Simulation summary

r²SCAN+rVV10 run on amorphous-phase HfOF₂, top Hf atom (originally bonded to 6 F) carrying 1 I (the surface has 1 F fewer), 1.39 nm² surface cell (remark: one site of one small amorphous model) finished: Bader net atomic charge (NAC) of Hf = 2.73 e, outward relaxation of the Hf atom = 0.05 angstrom, shortest Hf–surface bond length = 2.01 angstrom, remaining back-bond count of the Hf atom to the surface = 5